DFT results

The band of the skeletal bend at Mo bonded to three N and O (mixed with the skeletal bend at N bonded to two C and Mo; 2 modes per cell) at the reacting site before the step O-Mo(NMe2)3* → O-MoH(NMe2)2* + MeN=CH2 (earlier: Mo(NMe2)4 binds at O-H and loses NMe2 as HNMe2) on α-cristobalite SiO2(101) with 4.9 single silanols per nm² (1.6 nm² cell) was studied in r²SCAN+rVV10 (remark: such values missed their lab check in r2SCAN+rVV10; less sure, as it couples to atoms that were held), where its intensity-weighted mean harmonic frequency equals 348 1/cm and its vibrational wavenumber in the harmonic approximation with hydrogen exchanged for deuterium equals 312 1/cm.

The band of the O-H stretch of OH bonded to two Zn (one mode per cell) at the reacting site before the step O-H* + TiCl4 → O-TiCl3* + HCl on amorphous InGaZnO4 with 6.9 OH per nm² (1.2 nm² cell) was studied in r²SCAN+rVV10 (remark: such values missed their lab check in r2SCAN+rVV10; one small patch, and a learned potential made the glass), where its band position (harmonic approximation) equals 3762 1/cm, its anharmonic wavenumber estimated from a Morse potential equals 3573 1/cm and its vibrational wavenumber in the harmonic approximation with hydrogen exchanged for deuterium equals 2739 1/cm.

The band of the antisymmetric deformation of CH3 bonded to Si (mixed with the umbrella of CH3 bonded to N; 4 modes per cell) at the reacting site after the step SiMe2(NMe2)2 → SiMe2(NMe2)* + NMe2* on bare m-HfO$_{2}$($\bar{1}$11) (1.3 nm² cell) was studied in rev-vdW-DF2 (remark: such values missed their lab check in r2SCAN+rVV10; the product may have lower forms), where its intensity-weighted mean harmonic frequency equals 1404 1/cm.

The band of the bend of OH bonded to two Al (the 3rd highest in wavenumber of 3 such; 2 modes per cell) at the reacting site after the step Ru(dmbd)(CO)3 → Ru(dmbd)(CO)2* + CO (dmbd = 2,3-dimethylbutadiene) on hydroxylated alpha-Al$_{2}$O$_{3}$ (0001) carrying 15.3 × 10¹⁴ bridging OH/cm² (1.4 nm² cell) was studied in rev-vdW-DF2 (remark: such values missed their lab check in r2SCAN+rVV10; the product may have lower forms; less sure, as it couples to atoms that were held), where its intensity-weighted mean harmonic frequency equals 759 1/cm.

Within r²SCAN+rVV10, the band of the Si-Si stretch of SiH3 bonded to Si (mixed with the motion of the slab's own bonds; one mode per cell) at the reacting site after the step SiH3Cl(g) → SiH3* + Cl* (at the two atoms of one dimer (bare Si and bare Si)) on otherwise H-covered Si(001)-2×1 (2.4 nm² cell) (remark: the product may have lower forms) is found to have a band position (harmonic approximation) of 474 1/cm and a vibrational wavenumber in the harmonic approximation with hydrogen exchanged for deuterium of 464 1/cm.

Within r2SCAN, an O–O defect pair ($\mathrm{O_{i}}$–$\mathrm{O_{i}}$) in Hf1 O4 Zr1 (#7) (polar orthorhombic phase, Hf and Zr in alternate (001) planes, charge +2, at a 3-fold site of O, C1 symmetry, local vibrational mode: the 3rd highest of 3, mainly a stretch of O-O) (remark: its lab check passed, but had no case like this; the structure may be metastable in r2SCAN) is found to have a harmonic wavenumber ν̃ of 860 1/cm, a harmonic mode frequency ω (96-site supercell, Brillouin zone sampled at one point) of 867 1/cm, a harmonic mode frequency, ¹⁶O/¹⁸O substitution at one nearby O together with the O of shortest nearest-neighbour distance among the defect's 3 of 837 1/cm and a harmonic vibrational frequency with one ¹⁶O atom 1.48 Å from the defect's O replaced by ¹⁸O of 837 1/cm.

Within HSE06, a Cl–O defect pair ($\mathrm{Cl_{S}}$–$\mathrm{O_{S}}$) in molybdenite (MoS$_{2}$) (#194) (2H polytype, at the measured lattice, charge +1, C3v symmetry, local vibrational mode: the 2nd highest of 3, 2-fold degenerate) is found to have a harmonic wavenumber ν̃ of 515 1/cm.

Within PBEsol, the band of the umbrella of CH3 bonded to N (one mode per cell) at the reacting site before the step SiMe3* → SiMe2* + Me* (earlier: SiMe3(NMe2) dissociates at its bond to NMe2) on bare Al(111) (1.1 nm² cell) (remark: such values missed their lab check in r2SCAN+rVV10) is found to have a band position (harmonic approximation) of 1347 1/cm.

Within PBEsol at r²SCAN's lattice, a C–Si defect pair ($\mathrm{C_{As}}$–$\mathrm{Si_{Ga}}$) in cubic GaAs (charge 0, C3v symmetry, local vibrational mode: the highest of 4, shared by the defect's C and Si) is found to have a harmonic mode frequency ω (64-site supercell, Brillouin zone sampled at one point) of 643 1/cm.

Within r2SCAN, a H–O defect pair ($\mathrm{H_{i}}$–$\mathrm{O_{i}}$) in hexagonal La$_{2}$O$_{3}$ (charge -1, at a 6-fold site of O, C2h symmetry, local vibrational mode: the 3rd highest of 5) (remark: the structure may be metastable in r2SCAN) is found to have a harmonic wavenumber ν̃ of 1088 1/cm, a harmonic mode frequency ω (70-site supercell, Brillouin zone sampled at one point) of 1086 1/cm and an ω$_{harm}$ (defect H → D) of 800 1/cm.

A Ca–Si defect pair ($\mathrm{Ca_{Zr}}$–$\mathrm{Si_{Zr}}$) in baddeleyite (ZrO$_{2}$) (charge -2, C1 symmetry, local vibrational mode: the 2nd highest of 3) was studied in RPBE at r²SCAN's lattice (remark: its lab check passed, but had no case like this), where its harmonic wavenumber ν̃ equals 849 1/cm.

The band of the bend of GeH bonded to three Ge (4 modes per cell) beside the reacting site before the step BH3(g) → BH2* + H* (at two bonded surface atoms (bare Ge and bare Ge)) on otherwise H-passivated (110) surface of Ge (1.4 nm² cell) was studied in rev-vdW-DF2, where its intensity-weighted mean harmonic frequency equals 545 1/cm.

Within r²SCAN+rVV10, the band of the antisymmetric Mo-O stretch of O bonded to C and three Mo (one mode per cell) at the reacting site before the step OMe* → H2C=O* + H* (earlier: OMe is adsorbed alone) on bare Mo(110) (1.1 nm² cell) (remark: such values missed their lab check in r2SCAN+rVV10) is found to have a band position (harmonic approximation) of 327 1/cm and a vibrational wavenumber in the harmonic approximation with hydrogen exchanged for deuterium of 316 1/cm.

Within PBEsol, the band of the rock of CH3 bonded to C (mixed with the rock of CH3 bonded to N; one mode per cell) at the reacting site after the step N-Hf(NH2)(NEtMe)2* + NH3 → N-Hf(NH2)2(NEtMe)* + HNEtMe (earlier: Hf(NEtMe)4 binds at N-H and loses NEtMe as HNEtMe, then NH3 replaces the grafted group's NEtMe with NH2, releasing HNEtMe) on β-phase Si$_{3}$N$_{4}$ (0001) surface with areal densities of 6.0 NH$_{2}$/nm² and 6.0 NH/nm² (1.5 nm² cell) (remark: such values missed their lab check in r2SCAN+rVV10; the product may have lower forms) is found to have a band position (harmonic approximation) of 1055 1/cm.

Within HSE06, a N–O defect pair ($\mathrm{N_{Se}}$–$\mathrm{O_{Se}}$) in 2H-WSe$_{2}$ (2H polytype, at the measured lattice, charge -1, C3v symmetry, local vibrational mode: the 2nd highest of 5, 2-fold degenerate) is found to have a harmonic wavenumber ν̃ of 562 1/cm.

A N–N defect pair ($\mathrm{N_{S}}$–$\mathrm{N_{S}}$) in tungstenite (WS$_{2}$) (#194) (2H polytype, at the measured lattice, charge 0, Cs symmetry, local vibrational mode: the 5th highest of 8, shared by the defect's N and N) was studied in r2SCAN, where its harmonic wavenumber ν̃ equals 573 1/cm and its vibrational frequency in the harmonic approximation with both defect N atoms labeled as ¹⁵N rather than ¹⁴N equals 555 1/cm.